Calculated properties

The band of the O-H stretch of hydrogen-bonded OH bonded to two Al (one mode per cell) at the reacting site after the step O-SiMe3* + Al2Me6 → O-Al2Me5* + SiMe4 (earlier: SiMe3(NMe2) binds at O-H and loses NMe2 as HNMe2) on hydroxyl-terminated α-Al2O3(0001) (15.3 μ-OH/nm²) (supercell cross-section 1.4 nm²) was studied in DFT-PBEsol (remark: the product may have lower forms), where its average interatomic distance in the bonds that stretch equals 0.985 angstrom.

Within r2SCAN+rVV10, the band of the antisymmetric Si-C stretch of CH3 bonded to Si (mixed with the rock of CH3 bonded to Si; 2 modes per cell) at the reacting site after the step O-H* + SiMe3(NMe2) → O-SiMe3* + HNMe2 on OH-terminated monoclinic ZrO2(-111) (4.5 bridging OH nm⁻²) (supercell cross-section 1.3 nm²) (remark: the product may have lower forms) is found to have an average interatomic distance in the bonds that stretch of 1.867 angstrom, a k_∥ (Cartesian, interatomic, along the bond) of 14.6 eV/Å² and a portion of the band attributable to the stated motion of 53 %.

Within rev-vdW-DF2, the band of the Hf-O stretch of OH bonded to Hf and La (one mode per cell) at the reacting site after the step O-H* + O-HfCl3* → (O)2HfCl2* + HCl (earlier: HfCl4 binds at O-H and loses Cl as HCl) on hydroxylated hexagonal La2O3(0001) with 10.0 × 10¹⁴ OH per cm² (supercell cross-section 1.2 nm²) (remark: one of several forms of this termination; the product may have lower forms) is found to have an average interatomic distance in the bonds that stretch of 2.091 angstrom.

Within DFT-PBEsol, the band of the symmetric Si-C stretch of CH3 bonded to Si (mixed with the symmetric Si-O stretch of O bonded to two Si; one mode per cell) at the reacting site before the step O-SiMe3* + ZnEt2 → O-ZnEt* + SiMe3Et (earlier: SiMe3(NMe2) binds at O-H and loses NMe2 as HNMe2) on α-cristobalite SiO2(101) surface with 4.9 single silanol groups per nm² (supercell cross-section 1.6 nm²) is found to have an average interatomic distance in the bonds that stretch of 1.864 angstrom.

Within r2SCAN+rVV10, the band of the antisymmetric Al-N stretch of NH bonded to three Al (2 modes per cell) at the reacting site before the step O-H* + MoO2Cl2 → O-MoO2Cl* + HCl on (10-10) face of AlN whose topmost Al atoms each carry one OH and whose topmost N atoms each carry one H (supercell cross-section 0.9 nm²) is found to have an average interatomic distance in the bonds that stretch of 1.887 angstrom and a k_∥ (Cartesian, interatomic, along the bond) of 9.6 eV/Å².

The band of the antisymmetric Hf-N stretch of NH2 bonded to Hf (mixed with the motion of the slab's own bonds; the higher in wavenumber of 2 such; one mode per cell) at the reacting site after the step N-H* + N-Hf(NH2)3* → (N)2Hf(NH2)2* + NH3 (earlier: HfCl4 binds at N-H and loses Cl as HCl, then NH3 replaces the grafted group's Cl with NH2, releasing HCl (three times)) on β-Si3N4(0001) with 6.0 NH2 and 6.0 NH per nm² (1.5 nm² cell) was studied in DFT-PBEsol (remark: the product may have lower forms), where its average interatomic distance in the bonds that stretch equals 2.097 angstrom.

The band of the antisymmetric Ti-O stretch of OH bonded to three Ti (2 modes per cell) at the reacting site before the step O-H* + SiMe3(NMe2) → O-SiMe3* + HNMe2 on TiN(111) with a full next-N-site layer of O, one in three of them bearing H (supercell cross-section 0.9 nm²) was studied in DFT-PBEsol (remark: an idealized termination), where its average interatomic distance in the bonds that stretch equals 2.129 angstrom.

The band of the C-H stretch of CH3 bonded to N (the 6th highest in wavenumber of 7 such; 4 modes per cell) at the reacting site after the step Ta(NMe2)5 → Ta(NMe2)4* + NMe2* on bare Ru(0001) (1.0 nm² cell) was studied in rev-vdW-DF2 (remark: the product may have lower forms), where its average interatomic distance in the bonds that stretch equals 1.121 angstrom.

Within rev-vdW-DF2, the band of the Hf-O stretch of OH bonded to Hf and In (mixed with the In-O stretch of OH bonded to Hf and In; one mode per cell) at the reacting site after the step O-HfCl3* + H2O → O-HfCl2(OH)* + HCl (earlier: HfCl4 binds at O-H and loses Cl as HCl) on amorphous InGaZnO4 with 6.9 OH/nm² (supercell cross-section 1.2 nm²) (remark: one small patch, and a learned potential made the glass; other bonds also changed, which the equation doesn't show; the product may have lower forms) is found to have an average interatomic distance in the bonds that stretch of 2.173 angstrom.

Within DFT-PBEsol, the band of the Ge-B stretch of BH2 bonded to Ge and Si (mixed with the twist of BH2 bonded to Ge and Si; one mode per cell) at the reacting site after the step BH3(g) + H* → BH2* + H2(g) (at a surface Ge atom next to Si) on H-covered Si(001)-2×1 (2.4 nm² cell) (remark: the product may have lower forms) is found to have an average interatomic distance in the bonds that stretch of 1.968 angstrom.

Within r2SCAN+rVV10, the band of the symmetric Si-C stretch of CH3 bonded to Si (one mode per cell) at the reacting site after the step SiMe3(NMe2) → SiMe3* + NMe2* on Mo(110) with 0.5 ML O in threefold hollows, (2×1) (supercell cross-section 1.1 nm²) (remark: the product may have lower forms) is found to have an average interatomic distance in the bonds that stretch of 1.861 angstrom and a k_∥ (Cartesian, interatomic, along the bond) of 15.0 eV/Å².

Within DFT-PBEsol, the band of the symmetric Ge-H stretch of GeH3 bonded to Si (2 modes per cell) at the reacting site after the step Ge2H6(g) → GeH3* + GeH3* (at the two atoms of one dimer (bare Si and bare Si)) on H/Si0.5Ge0.5(001)-(2×1) (covered except at the reacting site) (supercell cross-section 2.5 nm²) (remark: the product may have lower forms) is found to have an average interatomic distance in the bonds that stretch of 1.538 angstrom.

Within r2SCAN+rVV10, the band of the antisymmetric Mo-F stretch of F bonded to Mo (mixed with the Mo-O stretch of OH bonded to Hf and Mo; one mode per cell) at the reacting site after the step O-MoF5* + H2O → O-MoF4(OH)* + HF (earlier: MoF6 binds at O-H and loses F as HF) on hydroxylated monoclinic HfO2(-111), with 2.3 terminal OH and 2.3 bridging OH per nm² (1.3 nm² cell) (remark: other bonds also changed, which the equation doesn't show; the product may have lower forms) is found to have an average interatomic distance in the bonds that stretch of 1.873 angstrom, a k_∥ (Cartesian, interatomic, along the bond) of 20.2 eV/Å² and a portion of the band attributable to the stated motion of 67 %.

Within r2SCAN+rVV10, the band of the Si-O stretch of OH bonded to Hf and Si (2 modes per cell) at the reacting site after the step O-H* + Hf(NMe2)4 → O-Hf(NMe2)3* + HNMe2 on 4H-SiC(0001):OH (1 OH per top Si) (supercell cross-section 1.0 nm²) (remark: an idealized termination; the product may have lower forms) is found to have an average interatomic distance in the bonds that stretch of 1.695 angstrom and a k_∥ (Cartesian, interatomic, along the bond) of 17.3 eV/Å².

The band of the S-H stretch of weakly hydrogen-bonded SH bonded to three Zn (2 modes per cell) on zincblende ZnS(110) surface with one H2S adsorbed per surface Zn atom and 1/3 of the molecules dissociated to SH + H (supercell cross-section 1.2 nm²) was studied in r2SCAN+rVV10, where its average interatomic distance in the bonds that stretch equals 1.350 angstrom, its k_∥ (Cartesian, interatomic, along the bond) equals 23.5 eV/Å² and its H-bond contact distance between H and S equals 2.72 angstrom.

The band of the symmetric W-O stretch of O bonded to C and two W (one mode per cell) at the reacting site after the step Ru(dmbd)(CO)3 → Ru(dmbd)(CO)2* + CO* (dmbd = 2,3-dimethylbutadiene) on clean (110) surface of tungsten (supercell cross-section 1.1 nm²) was studied in r2SCAN+rVV10 (remark: the product may have lower forms), where its average interatomic distance in the bonds that stretch equals 2.166 angstrom, its k_∥ (Cartesian, interatomic, along the bond) equals 7.4 eV/Å² and its portion of the band attributable to the stated motion equals 47 %.